1. Hf3WO8 (P1): DFT (PBE) average DOS within approximately ±0.4 eV of the Fermi level 0.406 states/eV per atom
2. Si₃C (P4̄m2, No. 115): PBE+D4 average DOS within approximately ±0.4 eV of the Fermi level 0.117 states/eV per atom
3. Se (Pbam, No. 55): r2SCAN+D3(BJ) average DOS within approximately ±0.4 eV of the Fermi level 0.475 states/eV per atom
4. hafnium niobium tin sulfide (HfNbSnS₆) (P3m1, No. 156): PBE+D3(BJ) average DOS within approximately ±0.4 eV of the Fermi level 0.245 states/eV per atom
5. zirconium tantalum niobium nitride (Zr₂TaNbN₄) (Pmm2, No. 25), Sc_Zr (site 1 of 2), dopant: Sc, 12.5%: DFT (r2SCAN) average DOS within approximately ±0.4 eV of the Fermi level 0.331 states/eV per atom
6. HfZrN2 (P4/mmm), neutral N vacancy (next to 4 Hf and 2 Zr), under -0.8% of biaxial strain in the (001) plane, 32-atom cell: DFT (PBEsol) average DOS within approximately ±0.4 eV of the Fermi level 0.330 states/eV per atom
7. Pt2S2SeTe (Pm), As substituting for Te, 1 in 4: optB88-vdW average DOS within approximately ±0.4 eV of the Fermi level 0.245 states/eV per atom
8. Hf₂CSn MAX phase, S_C, 1 in every 8 substituted: DFT (PBEsol) (remark: doubtful) average DOS within approximately ±0.4 eV of the Fermi level 0.329 states/eV per atom
9. cobalt nickel phosphide (Co₃Ni₃P₄) (Pmm2, No. 25): DFT (PBEsol) (remark: doubtful: the average over energy may be far from the value at the Fermi level itself, and can even change the other way) average DOS within approximately ±0.4 eV of the Fermi level 0.420 states/eV per atom
10. rhenium molybdenum oxide (Re₃MoO₁₂) (P4/mmm, No. 123), N_O (site 4 of 4), 1 in every 24 substituted: DFT (r2SCAN) (remark: doubtful) average DOS within approximately ±0.4 eV of the Fermi level 0.199 states/eV per atom
11. copper oxide (CuO) (P4₂/mmc, No. 131), neutral V_Cu, 32-site supercell: MS2 average DOS within approximately ±0.4 eV of the Fermi level 0.506 states/eV per atom
12. tantalum niobium nitride (TaNbN₂) (Imm2, No. 44), O_N (next to 4 Nb and 2 Ta), 1 in every 16 substituted: DFT (PBE) average DOS within approximately ±0.4 eV of the Fermi level 0.091 states/eV per atom
13. lithium lanthanum cadmium phosphide (LiLaCdP₂) (Pmmm, No. 47): DFT (PBEsol) average DOS within approximately ±0.4 eV of the Fermi level 0.291 states/eV per atom, G_VRH 39.30 GPa, VRH Young's modulus 99.39 GPa, VRH Poisson's ratio 0.265
14. Ta2Sn2Se7S, sheet: DFT (r2SCAN) average DOS within approximately ±0.4 eV of the Fermi level 0.324 states/eV per atom, enthalpy of mixing from the two-dimensional end members TaSnS₄ and TaSnSe₄ of the same structure type -3.022 meV/atom
15. InHf₂C MAX phase: DFT (r2SCAN) average DOS within approximately ±0.4 eV of the Fermi level 0.250 states/eV per atom
16. SnP3 (R-3m): DFT-LDA average DOS within approximately ±0.4 eV of the Fermi level 0.220 states/eV per atom
17. hafnium zirconium titanium nitride (HfZr₃Ti₂N₆) (Amm2, No. 38): PW91 average DOS within approximately ±0.4 eV of the Fermi level 0.369 states/eV per atom
18. alpha-IrNa₂O₃, neutral V_O (site 2 of 2), 36-site supercell: DFT (PBEsol) average DOS within approximately ±0.4 eV of the Fermi level 0.499 states/eV per atom, spin polarisation near the Fermi level -21.52 %, total spin moment per cell 3.984 μB, largest single-site spin moment (m_max) 0.357 μB
19. In₄NAs₂Sb (Pmm2, No. 25), C_As (site 1 of 2), dopant: C, 12.5%: DFT (r2SCAN) average DOS within approximately ±0.4 eV of the Fermi level 0.138 states/eV per atom
20. SnSiGe2 (P3m1): r2SCAN+rVV10 average DOS within approximately ±0.4 eV of the Fermi level 0.077 states/eV per atom
21. RuFe2Co2Ni (I4mm): DFT (PBEsol) average DOS within approximately ±0.4 eV of the Fermi level 1.196 states/eV per atom, spin polarisation near the Fermi level -8.55 %, largest single-site spin moment (m_max) 2.435 μB
22. hafnium tantalum carbide (HfTa₂C₃) (Immm, No. 71), Si_C (site 1 of 2), -1.5% biaxial strain in the (001) plane (cubic {110}), 1 in 15 substituted: DFT (r2SCAN) average DOS within approximately ±0.4 eV of the Fermi level 0.265 states/eV per atom
23. PtCuAl₃ intermetallic (P3m1, No. 156): DFT-LDA average DOS within approximately ±0.4 eV of the Fermi level 0.212 states/eV per atom
24. Zr₂HfCN₂ (Immm, No. 71), neutral V_C, 30-site supercell: DFT (PBE) average DOS within approximately ±0.4 eV of the Fermi level 0.286 states/eV per atom
25. Si₅Ge₂Sn₃ (R3m, No. 160), P_Si (site 3 of 5), dopant: P, 6.67%: DFT (PBEsol) average DOS within approximately ±0.4 eV of the Fermi level 0.152 states/eV per atom
26. SnGe₅Si₂ (P3m1, No. 156), neutral V_Ge (site 4 of 5), 32-site supercell: GFN1-xTB (tight binding) average DOS within approximately ±0.4 eV of the Fermi level 0.285 states/eV per atom
27. Ru: DFT (r2SCAN) average DOS within approximately ±0.4 eV of the Fermi level 0.781 states/eV per atom
28. GaAlAsBi (R3m, No. 160), Cd_Ga, 1 in every 7 substituted: DFT-LDA average DOS within approximately ±0.4 eV of the Fermi level 0.116 states/eV per atom
29. MnFe2Co (P2/m), Ni substituting for Fe, 6.25% Ni: DFT (r2SCAN) average DOS within approximately ±0.4 eV of the Fermi level 0.602 states/eV per atom, spin polarisation near the Fermi level -34.52 %, total spin moment per cell 81.44 μB, largest single-site spin moment (m_max) 3.282 μB
30. C14 Os₂Hf, Ti_Hf, 1 in every 12 substituted: DFT (PBE) average DOS within approximately ±0.4 eV of the Fermi level 0.909 states/eV per atom
31. WNbSSe₃ (Pmm2, No. 25), neutral V_W (next to 2 S and 4 Se), 24-site supercell: rVV10 average DOS within approximately ±0.4 eV of the Fermi level 0.520 states/eV per atom
32. quaternary Heusler CoFeVSi: MS2 average DOS within approximately ±0.4 eV of the Fermi level 0.336 states/eV per atom, spin polarisation near the Fermi level 90.29 %, largest single-site spin moment (m_max) 1.102 μB